α-cristobalite SiO2 (P41212), (001) surface, 6.8 Å film by PET-MAD-S 1.6 (machine-learned potential) => E_surf 2.17 J/m²; vs measured: SiO2 (amorphous): mean surface energy 0.26 J/m² (296 K, total surface energy (enthalpy), heat of solution)
InSc2YN4 (I4/mmm, #139), (100) face, 9.3 Å film by HSEsol => CBM depth below vacuum 2.27 eV
B1 lead sulphide, (001) face, 14.8 Å film by DFT-LDA => CBM depth below vacuum 3.90 eV; vs measured: PbS (Fm-3m): electron affinity 4.6 eV (300 K)
ZrTiW12 (Cmmm) by r²SCAN => average distance d_avg from Zr to the 8 nearest atoms 2.817 Å
ordered Hf0.5Zr0.5O2 (P2_1, #4), (001) face, 10.5 Å film by AM05 => ionization energy 3.50 eV
YAlO3 (R-3c) by HSE06@PBE => calculated band-gap energy 7.09 eV
K2TaNbO6 (P4/mmm), neutral O vacancy (next to 2 Ta), 30-atom cell, from the pure elements by GGA-PBEsol => formation enthalpy 5.76 eV
rock-salt hafnium monocarbide (Fm-3m, #225), neutral V_C, 32-atom cell by DFT-LDA => avg. 1NN radial relaxation around the defect (+ outward, − inward) 0.073 Å, displacement d_max of the most displaced host atom 0.073 Å
Hf3TaC4 (P4/mmm), Mn substituting for Ta, 1 in 4 by GGA-PBEsol => near-Fermi-level density of states (DOS, window half-width ≈ 0.4 eV) 0.228 states/eV per atom, spin polarization near the Fermi level 1.08 %, net μ_spin per cell 2.446 μB, maximum atom-resolved spin moment 2.417 μB
TaW2Si6 (Fmmm), neutral Si-on-W antisite, 27-atom cell by GGA-PBE => avg. 1NN radial relaxation around the defect (+ outward, − inward) 0.046 Å, displacement d_max of the most displaced host atom 0.224 Å
SnGeSSe (Pm, #6), two-dimensional (2D) nanosheet, 1 layer by rVV10 => directional harmonic mean hole mass ⟨1/m_h*⟩⁻¹ 0.337 m₀
Si2CGe (Cm, #8) by GGA-PBEsol => near-Fermi-level density of states (DOS, window half-width ≈ 0.4 eV) 0.139 states/eV per atom
ScSb3SeTe5, two-dimensional (2D) nanosheet by HSE (remark: doubtful) => CBM depth below vacuum 3.97 eV
cubic Laves phase Ir2Sr, neutral N_i, 24-atom cell by GGA-PBEsol => near-Fermi-level density of states (DOS, window half-width ≈ 0.4 eV) 0.793 states/eV per atom
TiSnBa2O6 (P4mm, #99), N_O (next to 2 Sn), 1 in 24 by GGA-PBE (remark: doubtful) => maximum atom-resolved spin moment 0.483 μB
PdSeS (Pca21), neutral S vacancy, 24-atom cell, from the pure elements by DFT-LDA (remark: doubtful: it includes the strain energy of another functional's geometry) => formation enthalpy 2.45 eV
ZnHgSSe (P3m1, #156), neutral Se_S, 36-atom cell by GGA-PBEsol => avg. 1NN radial relaxation around the defect (+ outward, − inward) 0.091 Å, displacement d_max of the most displaced host atom 0.091 Å
SnScGeSbSe3S2 (P3m1, #156) by HSE => calculated band-gap energy 1.11 eV
GeBi2Sb2Te7 (P3m1, #156), neutral V_Sb (site 2 of 2), 36-atom cell by rVV10 => avg. 1NN radial relaxation around the defect (+ outward, − inward) -0.025 Å, displacement d_max of the most displaced host atom 0.216 Å
Ta4ZrC5 (Immm, #71), (010) face, 4.5 Å film by GGA-PBE => E_surf 1.69 J/m²
Al2GaScIn2N6 (Cm, #8) by GGA-PBEsol => electron effective mass m* 0.22 m₀
Ga5As2Sb3 (R3m) by PET-OMAD-S (machine-learned potential) => atomic volume 26.2 Å^3/atom
VSeTe (P-3m1, #164) by DFT-LDA (remark: doubtful) => near-Fermi-level density of states (DOS, window half-width ≈ 0.2 eV) 0.641 states/eV per atom, spin polarization near the Fermi level -10.05 %
Lu2Si4TaNbO16 (P-4m2, #115), neutral V_Si (site 1 of 3), 24-atom cell by GGA-PBE => calculated largest eigenvalue gap in the neighborhood of the Fermi level 2.630 eV, calculated E_LUMO − E_HOMO 0.653 eV
SnGeSe4 (I-4), Fe substituting for Sn, 1 in 5 by GGA-PBE => lattice constant a 6.172 Å, cell length c 9.800 Å, ⟨d_NN⟩ (dopant site, 4-fold coordination) 2.334 Å, volumetric strain based on volume per atom -2.814 %
SnGe3Se2Te2 (P1, #1), neutral F_i, 32-atom cell by r²SCAN => calculated largest eigenvalue gap in the neighborhood of the Fermi level 0.345 eV, calculated E_LUMO − E_HOMO 0.000 eV
MoNb2N3 (P-6m2, #187), S_N (next to 3 Mo and 3 Nb), 1 in 12 by LAK (remark: doubtful: it includes the strain energy of another functional's geometry) => substitution energy 2.00 eV
rock-salt rubidium chloride (Fm-3m, #225), (001) face, 16.3 Å film by DFT-LDA (remark: doubtful: it includes the strain energy of another functional's geometry) => E_surf 0.18 J/m²
ordered Sn1.5Ge1.5H, two-dimensional (2D) nanosheet, with F for the outermost H by GGA-PBEsol => electron work function 6.69 eV
Ti3HfC2N2 (Pm, #6), Zr_Ti (site 3 of 3), 1 in 12 by GGA-PBE => substitution energy 0.33 eV
Bi2Sb4Te9, neutral Sb_Te (site 3 of 9) in a sheet, 30-atom cell by r²SCAN (remark: doubtful) => net μ_spin per cell 0.929 μB, maximum atom-resolved spin moment 0.115 μB
TiSnS4 (Imma), (110) surface, 12.5 Å film by DFT-LDA => ionization energy 6.19 eV